Simulation summary

Task: estimate the RPBE//r2SCAN+rVV10 result for the etch step (*O)3Si(OH) + H2O(g) → (*O)2Si(OH)2 + *OH (H2O breaking the Si-O back bond, with a neighbouring group of the surface as the proton's relay) on low quartz SiO2(10-10) with 7.6 vicinal silanols per square nanometre (simulation cell of 1.31 nm²) (remark: r2SCAN+rVV10 missed its lab check on barriers).
Answer: E_a (from the adsorbed state) 2.94 eV, barrier height relative to the separated reactants 2.68 eV and reverse barrier 0.50 eV

Task: estimate the HSE06-D3(BJ)//r2SCAN+rVV10 with a ωB97M-V cluster correction result for the etch step (*Si)(*SiH)2Si• + HBr(g) → (*Si)(*SiH)2SiBr + H(g) (the dangling bond taking Br from HBr) on Si(110) with a monolayer of H (one on each outermost Si atom) (simulation cell of 1.25 nm²) (remark: r2SCAN+rVV10 missed its lab check on barriers; a lower path may exist; no saddle was found; semilocal DFT tends to lower or remove radicals' barriers).
Answer: E_a (from the adsorbed state) 0.31 eV

Task: estimate the r2SCAN+rVV10 result for the reaction AsH3(g) → AsH2* + H* (dissociative adsorption; AsH2 goes to the In atom and H to the As atom) at two bonded surface atoms (bare In and bare As) on bare GaAs(110) (A = 1.35 nm² per surface cell) (remark: this method missed its lab check on barriers).
Answer: E_a from the adsorbed state 1.27 eV, transition state energy with respect to the isolated reactants 0.63 eV and reverse barrier 1.33 eV

Q: What does rev-vdW-DF2//r2SCAN+rVV10 give for the reaction Al(CH3)3(g) → Al(CH3)2* + CH3* (dissociative adsorption; Al(CH3)2 goes to the N atom and CH3 to the Ga atom) at two top atoms that face each other across a trough (bare Ga and bare N) on bare GaN(10-10) (A = 1.32 nm² per surface cell) (remark: r2SCAN+rVV10 missed its lab check on barriers)?
A: The E_a from the adsorbed state is 0.08 eV, the transition state energy with respect to the isolated reactants is -1.72 eV and the reverse barrier is 0.42 eV.

Q: What does RPBE//r2SCAN+rVV10 give for the reaction O-H* + (O)2AlMe* → (O)3Al* + CH4 (later ligand exchange; following O-H* + AlMe3 → O-AlMe2* + CH4 and then O-H* + O-AlMe2* → (O)2AlMe* + CH4; the grafted Al is bonded to two O and one OH of the surface) on hydroxylated α-Al2O3(0001), with 15.3 bridging OH per nm² (1.37 nm² cell) (remark: r2SCAN+rVV10 missed its lab check on barriers)?
A: The barrier height is 1.13 eV and the backward barrier from the adsorbed products is 1.18 eV.

Task: estimate the RPBE//r2SCAN+rVV10 result for the reaction CH3* + H* → CH4(g) (recombinative desorption) at two top atoms that face each other across a trough (Ga-CH3 and Sb-H) on otherwise adsorbate-free GaSb(110) surface (A = 1.58 nm² per surface cell) (remark: r2SCAN+rVV10 missed its lab check on barriers).
Answer: barrier height 1.11 eV and backward barrier from the adsorbed products 2.17 eV

Task: estimate the rev-vdW-DF2 on r2SCAN+rVV10 geometries result for the reaction Hf-O + NH3 → Hf-NH2 + H-O of one molecule with one Hf-O bond in HfAl2O5 with an amorphous structure (one typical site: 2.12 Å bond, attacked Hf with 6 O neighbors, leaving O with 2 Al and 1 Hf neighbors, angles to the bond 117° and 132°) (remark: barely checked against measurements; a learned potential made the glass; other bonds change too; probably about 0.2 eV too low, to judge by coupled cluster on molecules; the search is unsure in glasses with a metal; includes the molecule's move from another atom, where it may react more easily; the attacked bond doesn't fully break).
Answer: E_TS − E(lowest state of the molecule beside the bond) 2.10 eV

Task: estimate the r2SCAN+rVV10 result for the reaction O-H* + WF6 → O-WF5* + HF (first ligand exchange) on hydroxylated monoclinic-phase ZrO2(-111) at 2.3 terminal OH, 2.3 bridging OH and 2.3 H2O per nm² (in-plane supercell area of 1.33 nm²) (remark: this method missed its lab check on barriers; a higher saddle may lie on the way; the saddle covers only a later part of the step).
Answer: activation energy E_a measured from the adsorbed state 0.62 eV, E_TS relative to the separated reactants -1.41 eV and overall energy barrier including desorption (largest rise from any state to a subsequent one) 0.62 eV

Task: estimate the rev-vdW-DF2//r2SCAN+rVV10 result for the etch step Br2(g) → Br (on a further H) + Br (on the site's own Ge and its neighbour Ge), with the surface's Ge-Ge (the named bond) and Ge-H parted, which frees HBr (the first reaction of Br2 near the Ge-Ge dimer bond of (*Ge)2(*GeH)GeBr) on Ge(100)-(2×1), with one H on each dimer atom (1.28 nm² cell) (remark: r2SCAN+rVV10 missed its lab check on barriers; another bond may react more easily).
Answer: E_a (from the adsorbed state) 0.24 eV, barrier height relative to the separated reactants -0.23 eV and reverse barrier 1.08 eV

Q: What does HSE06-D3(BJ)//r2SCAN+rVV10 give for the etch step (*N)2(*NH)SiCl + HF(g) → (*N)2SiClF···*NH2 (HF adding across the Si-N back bond (to *NH)) on β-Si3N4(0001) with surface group densities of 6.0 nm⁻² for NH2 and 6.0 nm⁻² for NH (simulation cell of 1.50 nm²) (remark: r2SCAN+rVV10 missed its lab check on barriers; a higher saddle may lie on the way)?
A: The E_a (from the adsorbed state) is 1.71 eV.

Task: estimate the rev-vdW-DF2//r2SCAN+rVV10 result for the reaction PH3(g) + Cl* → PH2* + HCl(g) (exchange with a surface group; the two bonds swap partners) at a surface Sn atom next to Ge on Ge(001)-(2×1)-Cl surface (A = 2.56 nm² per surface cell) (remark: not checked against measurements).
Answer: E_a from the adsorbed state 0.72 eV, transition state energy with respect to the isolated reactants 0.48 eV, backward barrier from the adsorbed products 0.38 eV and overall energy barrier including desorption (largest rise from any state to a later one) 0.72 eV

Q: What does rev-vdW-DF2//r2SCAN+rVV10 give for the etch step (*Si)2GeCl2 → the surface without it + GeCl2(g) (GeCl2 leaving; once the site has reacted with 1 HCl) on Si0.5Ge0.5(100)-(2×1), with one Cl on each dimer atom (at the Ge that starts bonded to Cl at 2.17, Cl at 2.19, Si at 2.41 and Si at 2.43 Å, whose 2.43 Å bond breaks, whose 2.41 Å bond breaks, 1.22 nm² cell) (remark: r2SCAN+rVV10 missed its lab check on barriers; includes the strain of a crowded layer; one random arrangement of the alloy)?
A: The ΔE‡ is 1.22 eV, the energy barrier for the reverse reaction, starting from an intermediate is 0.82 eV and the overall energy barrier (largest increase from any state to a subsequent one, including desorption) is 1.56 eV.

Task: estimate the r2SCAN on r2SCAN+rVV10 geometries result for the reaction Si-O + HCl → Si-Cl + H-O of one molecule with one Si-O bond in amorphous HfSiO4 (at the bond with the lowest transition state found) (remark: barely checked against measurements; a learned potential made the glass; probably about 0.2 eV too low, to judge by coupled cluster on molecules; the search is unsure in glasses with a metal; the molecule may have easier ways to react; the attacked bond doesn't fully break; includes the molecule's move from another atom, where it may react more easily).
Answer: E_TS − E(lowest state of the molecule beside the bond) 0.92 eV

Q: What does rev-vdW-DF2//r2SCAN+rVV10 give for the ligand transfer F* + MoO2Cl2 → Cl* + MoO2FCl, which hands Cl to a top La atom (originally bonded to 9 F) on LaF3(0001) (1.33 nm² cell) (remark: r2SCAN+rVV10 missed its lab check on barriers; a higher saddle may lie on the way; a lower path may exist)?
A: The E_a from the adsorbed state is 0.25 eV and the TS energy relative to separated reactants is -0.82 eV.

Task: estimate the RPBE//r2SCAN+rVV10 result for the reaction O-H* + TiCl4 → O-TiCl3* + HCl (first ligand exchange) on hydroxylated bixbyite Y2O3(111), with 3.1 bridging OH per nm² (1.94 nm² cell) (remark: r2SCAN+rVV10 missed its lab check on barriers; a lower path may exist).
Answer: E_a from the adsorbed state 0.71 eV, transition state energy with respect to the isolated reactants -0.50 eV and backward barrier from the adsorbed products 0.06 eV

Task: estimate the HSE06-D3(BJ)//r2SCAN+rVV10 result for the ligand transfer O* + SiF4 → O-SiF3* + F*, which hands F to a top Hf atom (originally bonded to 6 O) on bare m-HfO2(-111) surface (surface area of 1.31 nm² per cell) (remark: not checked against measurements; a higher saddle may lie on the way; the saddle covers only a later part of the step).
Answer: E_a from the adsorbed state 0.11 eV and TS energy relative to separated reactants -1.89 eV

Task: estimate the RPBE//r2SCAN+rVV10 result for the reaction F* + SiF3* → SiF4 (ligand's removal by a reducing agent's fragment; following SiF4 → SiF3* + F*; the grafted Si is bonded to one Pt of the surface) on Pt(111) clean surface (A = 1.07 nm² per surface cell) (remark: not checked against measurements; its electronic state is in doubt).
Answer: barrier height 0.17 eV and backward barrier from the adsorbed products 0.11 eV

Task: estimate the RPBE//r2SCAN+rVV10 result for the reaction SiH3* → SiH2* + H* (decomposition of an adsorbed fragment; the group's H moves to a surface Si atom that is three or more bonds from its site) at the two atoms of one dimer (Si-SiH3 and Si-H) on otherwise clean Si(001)-2×1 with one C atom substituted at the nearest equivalent top-layer site that is not bonded to the site (A = 2.36 nm² per surface cell) (remark: r2SCAN+rVV10 missed its lab check on barriers; a bare dimer is flat rather than buckled in some state; a lower path may exist; a spin crossing wasn't calculated; a structure isn't fully relaxed; its electronic state is in doubt).
Answer: barrier height 1.15 eV and reverse barrier 0.40 eV

Task: estimate the rev-vdW-DF2//r2SCAN+rVV10 result for the reaction H2O → OH* + H* (dissociative adsorption) on bare RuO2(110) (1.18 nm² cell) (remark: r2SCAN+rVV10 missed its lab check on barriers; its electronic state is in doubt; r2SCAN+rVV10's magnetism here may be an artefact).
Answer: E_a from the adsorbed state 0.07 eV, transition state energy with respect to the isolated reactants -1.20 eV and reverse barrier 0.10 eV

Q: What does RPBE//r2SCAN+rVV10 give for the reaction Ti(NMe2)4 → Ti(NMe2)3* + NMe2* (dissociative adsorption) on bare Nb(110) (1.23 nm² cell) (remark: r2SCAN+rVV10 missed its lab check on barriers; its electronic state is in doubt)?
A: The E_a from the adsorbed state is 0.48 eV, the transition state energy with respect to the isolated reactants is 0.76 eV, the reverse barrier is 0.10 eV and the ΔE‡_overall, largest rise from any state to a subsequent one is 0.76 eV.

Task: estimate the RPBE//r2SCAN+rVV10 result for the reaction O-H* + Ga(tBu)3 → O-Ga(tBu)2* + isobutane (first ligand exchange) on hydroxylated (010) surface of β-Ga2O3 with terminal and bridging OH densities of 5.8 and 5.8 nm⁻², respectively (A = 1.37 nm² per surface cell) (remark: r2SCAN+rVV10 missed its lab check on barriers; a lower path may exist).
Answer: E_a from the adsorbed state 1.08 eV, transition state energy with respect to the isolated reactants 2.01 eV, backward barrier from the adsorbed products 2.60 eV and overall energy barrier including desorption (largest rise from any state to a later one) 2.01 eV

Q: What does HSE06-D3(BJ)//r2SCAN+rVV10 give for the reaction C2H5* + H* → C2H6(g) (recombinative desorption) at two bonded surface atoms (In-C2H5 and As-H) on otherwise adsorbate-free InAs(110) surface (A = 1.57 nm² per surface cell) (remark: r2SCAN+rVV10 missed its lab check on barriers)?
A: The barrier height is 1.51 eV and the backward barrier from the adsorbed products is 2.25 eV.

Task: estimate the r2SCAN+rVV10 result for the ligand transfer F* + SOCl2 → Cl* + SOFCl, which hands Cl to a top Ga atom (originally bonded to 5 F) on fivefold site of GaF3(01-12) (surface area of 2.01 nm² per cell) (remark: this method missed its lab check on barriers; the barrier may be largely the molecule's release from another site).
Answer: E_a from the adsorbed state 0.90 eV, TS energy relative to separated reactants -0.52 eV and backward barrier from the adsorbed product state 0.28 eV

Task: estimate the RPBE//r2SCAN+rVV10 result for the reaction Zn(CH3)2(g) → ZnCH3* + CH3* (dissociative adsorption; ZnCH3 goes to the P atom and CH3 to the In atom) at two top atoms that face each other across a trough (bare In and bare P) on bare InP(110) (A = 1.47 nm² per surface cell) (remark: r2SCAN+rVV10 missed its lab check on barriers).
Answer: E_a from the adsorbed state -0.16 eV, transition state energy with respect to the isolated reactants 0.15 eV, reverse barrier 0.19 eV and ΔE‡_overall, largest rise from any state to a subsequent one 0.31 eV

Q: What does r2SCAN+rVV10 give for the reaction O-H* + O-Ta(NtBu)(NEt2)2* → (O)2Ta(NtBu)(NEt2)* + HNEt2 (later ligand exchange; following O-H* + Ta(NtBu)(NEt2)3 → O-Ta(NtBu)(NEt2)2* + HNEt2; the grafted Ta is bonded to two O of the surface) on amorphous InGaZnO4 with 6.9 OH groups per square nanometer (A = 1.16 nm² per surface cell) (remark: this method missed its lab check on barriers; a higher saddle may lie on the way; a lower path may exist; one patch of a glass that a learned potential made)?
A: The barrier height is 0.95 eV, the backward barrier from the adsorbed products is 0.15 eV and the overall energy barrier including desorption (largest rise from any state to a later one) is 1.32 eV.

Q: What does HSE06-D3(BJ)//r2SCAN+rVV10 give for the reaction H2S(g) → SH* + H* (dissociative adsorption; SH goes to the Ga atom and H to the As atom) at the two atoms of one dimer (bare Ga and bare As) on c(4×4)α reconstruction of clean GaAs(001) (dimer at the centre of its block, simulation cell of 1.28 nm²) (remark: r2SCAN+rVV10 missed its lab check on barriers)?
A: The E_a from the adsorbed state is 0.79 eV, the transition state energy with respect to the isolated reactants is 0.05 eV and the reverse barrier is 0.90 eV.

Task: estimate the r2SCAN+rVV10 result for the reaction O-H* + Ta(NMe2)5 → O-Ta(NMe2)4* + HNMe2 (first ligand exchange) on hydroxylated wurtzite ZnO(10-10), with 3.0 terminal OH, 3.0 bridging OH and 3.0 H2O per nm² (1.34 nm² cell) (remark: this method missed its lab check on barriers; a barrierless path may exist; crowded by its periodic images).
Answer: E_a from the adsorbed state 0.05 eV, transition state energy with respect to the isolated reactants -1.04 eV and backward barrier from the adsorbed products 0.34 eV

Q: What does PBE0-D3(BJ) on r2SCAN+rVV10 geometries give for the reaction Ge-S + H2S → Ge-SH + H-S of one molecule with one Ge-S bond in GeS2 with an amorphous structure (for the bond with the lowest-energy transition state found) (remark: barely checked against measurements; a learned potential made the glass; probably about 0.2 eV too low, to judge by coupled cluster on molecules; the attacked bond doesn't fully break)?
A: The E_TS − E(lowest state of the molecule beside the bond) is 0.87 eV.

Task: estimate the r2SCAN+rVV10 result for the reaction Sn-O + NH3 → Sn-NH2 + H-O of one molecule with one Sn-O bond in amorphous SnO2 (at one 2.01 Å bond picked for a low transition state, with the attacked Sn bonded to 6 O, and the leaving O to 3 Sn at angles of 132° and 138° to the bond) (remark: barely checked against measurements; a learned potential made the glass; other bonds change too; probably about 0.2 eV too low, to judge by coupled cluster on molecules; the search is unsure in glasses with a metal; includes the molecule's move from another atom, where it may react more easily; the attacked bond doesn't fully break).
Answer: E_TS − E(lowest state of the molecule beside the bond) 0.47 eV

Q: What does r2SCAN on r2SCAN+rVV10 geometries give for the reaction Hf-O + NH3 → Hf-NH2 + H-O of one molecule with one Hf-O bond in Hf2Si2O5N2 with an amorphous structure (for a single Hf–O bond of 2.33 Å chosen as representative, the attacked Hf having 5 O and 2 N nearest neighbours and the leaving O having 1 Si and 2 Hf, at 87° and 108° to the bond) (remark: barely checked against measurements; a learned potential made the glass; other bonds change too; probably about 0.2 eV too low, to judge by coupled cluster on molecules; the search is unsure in glasses with a metal; includes the molecule's move from another atom, where it may react more easily; the attacked bond doesn't fully break)?
A: The E_TS − E(lowest state of the molecule beside the bond) is 1.44 eV.

Task: estimate the RPBE//r2SCAN+rVV10 result for the reaction N-TiCl3* + H → N-TiCl2* + HCl (ligand's removal by a hydrogen atom; following N-H* + TiCl4 → N-TiCl3* + HCl; the grafted Ti is bonded to one N and two NH of the surface) on TiN(111), with a full layer of NH in the places of the next N (0.93 nm² cell) (remark: not checked against measurements).
Answer: E_a from the adsorbed state -0.01 eV, transition state energy with respect to the isolated reactants 0.08 eV, backward barrier from the adsorbed products 2.25 eV and overall energy barrier including desorption (largest rise from any state to a later one) 0.11 eV

Q: What does r2SCAN+rVV10 give for the reaction W-O + NH3 → W-NH2 + H-O of one molecule with one W-O bond in WO3 with an amorphous structure (chosen W–O bond of 1.69 Å (attacked W: 6 O neighbours, leaving O: 1 W neighbours)) (remark: barely checked against measurements; a learned potential made the glass; other bonds change too; its cells are open ones, with large voids; probably about 0.2 eV too low, to judge by coupled cluster on molecules; the search is unsure in glasses with a metal; includes the molecule's move from another atom, where it may react more easily; the attacked bond doesn't fully break)?
A: The E_TS − E(lowest state of the molecule beside the bond) is 2.22 eV.